First-principles data

1. GdCu2In (110) (space group Fm-3m), film 9.3 angstroms in thickness: PET-OMat-S (machine-learned potential) surface energy per unit area 1.02 J m-2